| compound | system | method | remark | closest Sb-Mo separation at the solute atom [Å] | closest Sb-Ti separation at the solute atom [Å] | closest Sb-N separation at the solute atom [Å] | Bader charge of solute Sb [e] | V_Voronoi of the Sb solute [Å³] |
|---|---|---|---|---|---|---|---|---|
| antimony segregated at the Mo(001)∥TiN(001) coincidence interface | most stable solute position, Γ = 1/0.79 atoms/nm², 8:9 interface supercell, twisted by 45°, TiN lattice strained -0.7% and -0.7% | DFT-r2SCAN | an idealized interface, with no sites tried inside the TiN | 2.76 | 2.80 | 3.35 | -0.68 | 17.6 |